Simulation summary

* isolated neutral Be–Co atom pair, lowest state found, E(AB) − E(A) − E(B): scalar-relativistic MP2 (remark: not checked against measurements; less sure, as one determinant describes the pair poorly) energy relative to the separated atoms at R = 1.3 Å 4.777 eV, energy relative to the separated atoms at R = 1.4 Å 2.706 eV
* Mo$_3$Si (Pm-3n), Ge$_{Mo}$ center: RPBE (remark: not checked against measurements) relative formation energy of Ge (most stable site = 0) under extreme Mo-rich conditions, at which a native defect forms at no energy cost 3.49 eV, relative formation energy of Ge (most stable site = 0) under extreme Si-rich conditions, at which a native defect forms at no energy cost 0.02 eV, ΔE$_f$ relative to the most stable Ge site (midpoint chemical potentials) 1.76 eV
* individual Sr atom on free-standing graphene with a pore-6 defect (six atoms of one ring removed), its 6 edge atoms each decorated with a single H, at its adsorption site: r²SCAN+rVV10 (remark: this method missed its lab check) out-of-plane distance from the center plane of the sheet 2.33 Å
* A-type La$_2$O$_3$, Fe$_{La}$ center, lowest-energy configuration for each charge state: DD-r²SCAN (remark: the supercell may bias an open shell's anisotropy; not checked against measurements) lowest eigenvalue of the elastic dipole tensor in charge state +2, with the Fermi level at the VBM (positive for lattice expansion) -8.1 eV, second-largest principal value of the elastic dipole tensor P$_{ij}$ at q = +2 with the Fermi level at the valence band edge (positive sign for expansion) -5.5 eV, largest elastic dipole eigenvalue at charge +2, Fermi energy at the valence-band maximum (positive if the lattice expands) 2.8 eV
* the reaction MoO2(NH)Cl2* → MoO2(NH)Cl* + Cl* on Mo/N-terminated β-Mo2N(001): r²SCAN+rVV10//rev-vdW-DF2 (remark: this method puts whole depositions too far uphill; the program warned about an electronic state) Δ$_r$E for separately adsorbed species -1.31 eV
* rock-salt MgO, P$_{O}$ center, charge +1, spin 1, about D3d symmetry, nucleus: O with 6 Mg at 2.10 to 2.16 Å, 2.96 Å from the atom with the most spin, mean of 6 alike: HSE net p-electron spin within the atom's projector augmented-wave sphere 0.063 electrons
* β-Si$_3$N$_4$, Ge$_{Si}$-V$_{N}$ complex, charge -2, spin 1/2, on the N site with 3 Si at a mean 1.74 Å, about Cs symmetry, nucleus: Ge with 3 N at 2.01 to 2.15 Å and 2 Si at 2.43 Å, part of the defect and with the most spin: DD-PBE0 on HSE06 geometries (remark: the isotropic part lacks core polarization) isotropic ⁷³Ge hyperfine constant -528 MHz, ⁷³Ge axial hyperfine parameter b (defined by A∥ = a + 2b) -10.4 MHz
* (31-44) TB in hcp-Zr: r²SCAN + Landauer transport (remark: this method missed its lab check; a lower structure may exist; may depend on the cell's size) RA 2.82 fΩ m², mean probability of electron backscattering at the interface 59.2 %, Landauer conductance per unit cross-sectional area 0.2101 ×10¹⁵ S/m²
* asymmetric 34.3° tilt grain boundary about [110], (-6 6 5)/(1 -1 -3) in bcc Mo: r²SCAN (remark: not checked against measurements) grain boundary formation energy 2.19 J/m2
* isolated Ru adatom on Ta(110) with 25% Zr in the top layer: RPBE (remark: the same calculation in r2SCAN+rVV10 missed its lab check on metal adatoms; the added element's arrangement is assumed) adsorption energy relative to the free atom (negative = bound) -6.593 eV
* a free-standing (100) film of 6 cation layers cut from polar orthorhombic (Pca21) HfO2, polar axis c, with 1 HCl taken up on each face per 25 Å² cell: HSE06 on r²SCAN+rVV10 geometries (remark: not checked against measurements; sensitive to the arrangement of H; the k-mesh can miss a band edge) E$_{ea}$ relative to the bulk conduction-band edge (mean of both sides) 3.10 eV
* polar o-Hf$_{0.5}$Zr$_{0.5}$O$_2$ with 3.12% of the cations replaced by Cd and 1.56% of the O sites left vacant as compensation, σ = 0, Zr$_{16}$Hf$_{15}$CdO$_{63}$ SQS (one configuration), homogeneous P reversal through Pbcm, O anions traversing the metal planes: HSE06 on r²SCAN+rVV10 geometries calculated bandgap energy (at the transition state) 4.30 eV
* β-Ga$_2$O$_3$, Si$_{Ga}$ center, Ga_tet site, q = +1, direction-averaged, no scattering from free electrons or holes: r²SCAN + T-matrix and Boltzmann transport (remark: this method missed its lab check on dopants that give free carriers; the defect's scattering is probably a little low) defect concentration at which κ$_{latt}$(300 K) is 10% below its defect-free value 8.2e+19 cm⁻³
* gaseous Ru(OH), name: hydroxoruthenium: binary-encounter-Bethe (BEB) theory on Hartree-Fock orbitals with an ωB97M-V threshold (remark: not checked against measurements; Hartree-Fock's electronic state may differ from DFT's) total ionization cross section at an incident electron energy of 50 eV 7.99 Å², total ionization cross section at an incident electron energy of 70 eV 8.42 Å², total ionization cross section at an incident electron energy of 100 eV 8.31 Å², total ionization cross section at an incident electron energy of 200 eV 6.86 Å², total ionization cross section at an incident electron energy of 500 eV 4.18 Å², total ionization cross section at an incident electron energy of 1000 eV 2.57 Å²
* 4H-SiC with a nitrided SiO$_2$ dielectric on its polar faces, C atom (bonded to 4 Si at 1.74 to 1.85 Å; 2.2 Å from the defect's centre; 1.8 Å into the 4H-SiC from the interface at the Si face (0001) of 4H-SiC) at a C dangling bond (backed by three Si, a C adatom over a second-layer C) (charge 0; spin moment 1 μB; 0.4 Å into the amorphous SiO2 from the interface at the Si face (0001) of 4H-SiC) in a stack: HSE06 ΔSCF (remark: atoms' shifts narrowly missed their lab check; one small model of the interface; the mean of any spin-split line) ΔE$_B$(C 1s) relative to the mean E$_B$ inside the 4H-SiC without the defect -1.07 eV
* isolated neutral C–S atom pair, lowest state found, E(AB) − E(A) − E(B): scalar-relativistic CCSD(T) (remark: not checked against measurements) energy relative to the separated atoms at R = 0.35 Å 703.6 eV, energy relative to the separated atoms at R = 0.4 Å 499.4 eV, energy relative to the separated atoms at R = 0.45 Å 364.4 eV, energy relative to the separated atoms at R = 0.5 Å 273.1 eV, energy relative to the separated atoms at R = 0.6 Å 165.0 eV, energy relative to the separated atoms at R = 0.7 Å 106.2 eV
* missing O atom with H added, near the boundary of amorphous Al$_2$O$_3$ on amorphous InGa$_3$Zn$_2$O$_8$, within non-crystalline InGa$_3$Zn$_2$O$_8$, 0.8 Å from interface no. 2: r²SCAN (remark: one site in one model; one charge is only metastable; the glass itself may hold the carrier; the passivant doesn't stay bonded at the defect; includes a wider rearrangement of the stack; the same calculation in HSE06 missed its lab check) +3/+1 trap level above the valence band edge of amorphous InGa$_3$Zn$_2$O$_8$ 2.27 eV
* the second transition state in the aqueous cleavage of the Si-N bond of Si(NH2)3-N(SiH3)2 (a cluster model of silicon nitride) by HF with HCl, 3 further explicit waters, etchant at 1 mol/L, its parts already together, associative path; at this point: 2 H transfers: ωB97M-V/SMD//B3LYP-D4 Wiberg bond order between the central Si and the leaving N 0.72, IAO partial charge of the central Si 1.71 e, intrinsic atomic orbital (IAO) charge of the departing nitrogen -1.33 e
* dissociative electron ionisation of isolated H$_3$PO$_4$ (products: PO(OH)$_2$, OH⁺, 2 e⁻), parent molecule: phosphoric acid: PBE0-D3(BJ)//ωB97X-D3(BJ) (remark: not checked against measurements) 0 K thermochemical limit for the reaction 17.93 eV
* Ir(111), with a quarter layer of O in fcc hollows (2×2), N atom (in C10H28N5Ta; bonded to H, 2 C and Ta) of reacted Ta(NMe2)5 (split into C10H28N5Ta (on Ir and O) and 2 × H (on Ir)), coverage 0.98 per nm²: RPBE ΔSCF on r²SCAN+rVV10 geometries (remark: its lab check passed, but had no case like this; other products may be lower) binding energy of the N 1s photoemission line (zero at the Fermi level, calibrated using one measured line) 399.46 eV
* 2×1-reconstructed Si(001) with all other surface sites terminated by Cl, reaction Br* + H* → HBr(g) (recombinative desorption) at the two atoms of one dimer (Si-Br and Si-H), cell area 2.36 nm²: transition-state theory on r²SCAN+rVV10 (remark: this method missed its lab check on barriers; the products lie above the transition state; the saddle may be that of another motion) barrier-crossing rate constant at 400 °C expressed as log10(k/s⁻¹) -5.4, barrier-crossing rate constant at 600 °C expressed as log10(k/s⁻¹) -0.9, barrier-crossing rate constant at 800 °C expressed as log10(k/s⁻¹) 1.9, barrier-crossing rate constant at 1000 °C expressed as log10(k/s⁻¹) 3.8
* breaking of the silicon-silicon bond in Si(SiH$_3$)$_2$(OH)-SiH$_3$ (a molecular model of silicon) by liquid water, alternative direct route with no adduct rather than the lowest route found, in neat water with 3 additional explicit waters: r²SCAN-D4/SMD//B3LYP-D4 (remark: this method missed its lab check) ΔG‡ at 25 °C (maximum rise in G from the reactants or any prior minimum) 104.6 kJ mol⁻¹
* polar o-ZrO$_2$ with 6.25% of the cations replaced by Ga and 1.56% of the O sites left vacant as compensation, (001) layer strained biaxially by +3%, random alloy modelled by a single Zr$_{30}$Ga$_2$O$_{63}$ SQS, no domain walls, long axis as 1 and polarization direction as 3, fluorite taken as the nonpolar reference: r²SCAN+rVV10 (remark: not checked against measurements; the polar phase is strongly distorted) piezoelectric tensor element e33 -2.15 C m⁻², piezoelectric tensor element e31 -2.96 C m⁻², piezoelectric tensor element e32 -2.08 C m⁻², piezoelectric tensor element e15 -0.56 C m⁻², piezoelectric tensor element e24 0.67 C m⁻²
* NiSi (Pnma), H trapped at a vacancy of Si, H next to 3 Ni: r²SCAN+rVV10 on rescaled r²SCAN geometries (remark: not checked against measurements) vacancy trapping energy of interstitial hydrogen neglecting zero-point energy (positive when trapping is favorable) 1.31 eV, zero-point-corrected vacancy binding energy E$_{bind}$ of interstitial H (ZPE from r2SCAN, positive when binding is favorable) 1.31 eV
* gaseous SiMeBr⁻, doublet, anion of: bromo(methyl)silicon: ωB97X-D3(BJ) zero point energy (ZPE) 0.994 eV, harmonic frequency of the softest vibrational mode 176 cm^-1, highest normal-mode frequency (harmonic) 3088 cm^-1
* reaction Ru(EtCp)* + H* → Ru* + EtCpH* on Al-terminated RuAl(100), EtCpH: 1-ethylcyclopentadiene: RPBE//rev-vdW-DF2 (remark: the saddle is only one stage's, and another may be higher; a much lower path may exist; DFT didn't follow the whole path) E$_{TS}$ − E$_{IS}$, with the reactants adsorbed separately as the initial state 2.72 eV
* the reaction CH3NH2* → CH3* + NH2* on Al/Ni-terminated NiAl(110): harmonic transition-state theory on r²SCAN+rVV10//rev-vdW-DF2 (remark: the same calculation in rev-vdW-DF2 missed its lab check on barriers) log10(k$_1$/s⁻¹), forward step, T = 200 °C -6.5, log10(k$_1$/s⁻¹), forward step, T = 300 °C -2.8, log10(k$_1$/s⁻¹), forward step, T = 400 °C -0.2, log10 of the backward rate constant in site⁻¹ s⁻¹ at 300 °C and unit coverages -1.5, base-10 logarithm of the reactive sticking coefficient at 300 °C -9.6
* gas-phase ion-pair formation e⁻ + 2-C5F8 → CF3CF2CCCF2⁺ + F⁻ + e⁻, parent molecule: octafluoro-2-pentyne: r²SCAN-D4//ωB97X-D3(BJ) (remark: not checked against measurements) 0 K thermochemical limit for the reaction 9.98 eV
* outward diffusion of B at the Ru/Si-terminated CsCl-type RuSi(110) surface, 1.4 B atoms/nm², from its most stable site 2.15 to 4.3 Å deep to that up to 2.15 Å deep: BEEF-vdW + harmonic transition-state theory on rescaled rev-vdW-DF2 geometries and vibrations (remark: not checked against measurements) lg(k/s⁻¹) at 200 °C -10.5, lg(k/s⁻¹) at 300 °C -6.4, lg(k/s⁻¹) at 400 °C -3.5
* Si-terminated fluorite NiSi2(111) with one adsorbed O atom per cell, cut with its top layer 0.78 Å above the next (Ni) layer, 151 Å² surface cell: r²SCAN + Boltzmann transport (remark: this method missed its lab check on pure metals) surface diffuseness 1 − p (0 = fully specular) 0.518, resistivity size-effect coefficient per surface, Δρ × t, thick-film limit 15.72 μΩ cm nm, defect cross-section for diffuse scattering 3.5 Å², increase in ρt over the clean surface, normalized to 1 defect per nm² 1.05 μΩ cm nm
* gaseous MoH(CO)⁺, cation of: carbonylhydridomolybdenum: ωB97M-V//ωB97X-D3(BJ) 2S+1 (ground state) 5
* one titanium atom replacing a host atom in the outermost atomic plane of the stepped (10-15) face of ruthenium: BEEF-vdW on rescaled rev-vdW-DF2 geometries (remark: the same calculation in rev-vdW-DF2 missed its lab check on pure metals) ΔE$_{sub}$ (Ti from Ti(s), Ru to Ru(s)) -1.50 eV, segregation energy E$_{seg}$ with respect to the same type of site at a depth of 3.9 Å (negative if this site is favoured) -0.29 eV